First-principles data

double perovskite Sr2TmRuO6, 600 K / DFT (r2SCAN) / phononic part of the thermal conductivity for heat flow along the crystallographic a axis: 1.8 W m-1 K-1 / lattice thermal conductivity κ_l in the b direction: 1.9 W m-1 K-1 / c-axis lattice thermal conductivity: 1.9 W m-1 K-1
Ba3Sb2O [Pbam], at 300 K / r²SCAN+rVV10 / phononic part of the thermal conductivity for heat flow along the crystallographic a axis: 1.1 W m-1 K-1 / lattice thermal conductivity κ_l in the b direction: 0.88 W m-1 K-1 / c-axis lattice thermal conductivity: 1.5 W m-1 K-1
AgCuIn2Te4 [I-4], at 300 K / r²SCAN+rVV10 / κ_L: 3.1 W m-1 K-1 / κ_L (isotopically pure): 3.1 W m-1 K-1 / polycrystalline lattice thermal conductivity (100 nm grain size): 1.6 W m-1 K-1 / phonon thermal diffusivity: 2.4 mm²/s / C_V: 1.28 MJ/(m³ K) / heat-capacity-weighted anharmonic linewidth (% of frequency): 2.4
double perovskite Ca2ScNbO6, 600 K / DFT (r2SCAN) / κ_L: 2.9 W m-1 K-1 / κ_L (isotopically pure): 2.9 W m-1 K-1 / polycrystalline lattice thermal conductivity (100 nm grain size): 2.6 W m-1 K-1 / phonon thermal diffusivity: 0.90 mm²/s / C_V: 3.18 MJ/(m³ K) / heat-capacity-weighted anharmonic linewidth (% of frequency): 5.7
La2OSe2 [Pnma], 600 K / r²SCAN+rVV10 / phononic part of the thermal conductivity for heat flow along the crystallographic a axis: 0.58 W m-1 K-1 / lattice thermal conductivity κ_l in the b direction: 1.9 W m-1 K-1 / c-axis lattice thermal conductivity: 1.2 W m-1 K-1
La2TiVO6 [P21/c], at 600 K / r²SCAN+U / phononic part of the thermal conductivity for heat flow along the crystallographic a axis: 2.8 W m-1 K-1 / lattice thermal conductivity κ_l in the b direction: 2.3 W m-1 K-1 / c-axis lattice thermal conductivity: 2.9 W m-1 K-1
Al2Se3 [P3m1], 600 K / r²SCAN+rVV10 / phononic part of the thermal conductivity for heat flow along the crystallographic a axis: 5.0 W m-1 K-1 / lattice thermal conductivity κ_l in the b direction: 5.0 W m-1 K-1 / c-axis lattice thermal conductivity: 0.84 W m-1 K-1
Ca6HfS8 [Fm-3m], at 300 K / DFT (r2SCAN) / κ_L: 5.5 W m-1 K-1 / κ_L (isotopically pure): 5.5 W m-1 K-1 / polycrystalline lattice thermal conductivity (100 nm grain size): 3.6 W m-1 K-1 / phonon thermal diffusivity: 3.5 mm²/s / C_V: 1.58 MJ/(m³ K) / heat-capacity-weighted anharmonic linewidth (% of frequency): 0.96
Cu2WO5 [C2/m], 300 K / DFT (r2SCAN) / phononic part of the thermal conductivity for heat flow along the crystallographic a axis: 1.8 W m-1 K-1 / lattice thermal conductivity κ_l in the b direction: 1.1 W m-1 K-1 / c-axis lattice thermal conductivity: 1.2 W m-1 K-1
K2Be(C2O4)2 [Pnma], 300 K / DFT (r2SCAN) / phononic part of the thermal conductivity for heat flow along the crystallographic a axis: 0.80 W m-1 K-1 / lattice thermal conductivity κ_l in the b direction: 0.93 W m-1 K-1 / c-axis lattice thermal conductivity: 1.1 W m-1 K-1
ScGeMoO6 [P42nm], at 600 K / r²SCAN+U / κ_L: 5.6 W m-1 K-1 / κ_L (isotopically pure): 5.6 W m-1 K-1 / polycrystalline lattice thermal conductivity (100 nm grain size): 4.6 W m-1 K-1 / phonon thermal diffusivity: 1.6 mm²/s / C_V: 3.52 MJ/(m³ K) / heat-capacity-weighted anharmonic linewidth (% of frequency): 4.5
PdSb2O6 [P4_2/mnm], 600 K / DFT (r2SCAN) / phononic part of the thermal conductivity for heat flow along the crystallographic a axis: 11 W m-1 K-1 / lattice thermal conductivity κ_l in the b direction: 11 W m-1 K-1 / c-axis lattice thermal conductivity: 13 W m-1 K-1
WMo3Te4S4 [P-6m2], at 300 K / r²SCAN+rVV10 (remark: metallic, and in good metals electrons carry most of the heat; the lattice part leaves out scattering by electrons, so may be too high) / phononic part of the thermal conductivity for heat flow along the crystallographic a axis: 52 W m-1 K-1 / lattice thermal conductivity κ_l in the b direction: 52 W m-1 K-1 / c-axis lattice thermal conductivity: 0.94 W m-1 K-1
CrO(SeO4) [P-1], 600 K / DFT (r2SCAN) / phononic part of the thermal conductivity for heat flow along the crystallographic a axis: 2.1 W m-1 K-1 / lattice thermal conductivity κ_l in the b direction: 2.1 W m-1 K-1 / c-axis lattice thermal conductivity: 3.0 W m-1 K-1
MoMn2P12 [C2/c], at 300 K / DFT (r2SCAN) / κ_L: 29 W m-1 K-1 / κ_L (isotopically pure): 30 W m-1 K-1 / polycrystalline lattice thermal conductivity (100 nm grain size): 14 W m-1 K-1 / phonon thermal diffusivity: 13 mm²/s / C_V: 2.31 MJ/(m³ K) / heat-capacity-weighted anharmonic linewidth (% of frequency): 0.19
θ-Al2O3, 600 K / DFT (r2SCAN) / phononic part of the thermal conductivity for heat flow along the crystallographic a axis: 13 W m-1 K-1 / lattice thermal conductivity κ_l in the b direction: 22 W m-1 K-1 / c-axis lattice thermal conductivity: 15 W m-1 K-1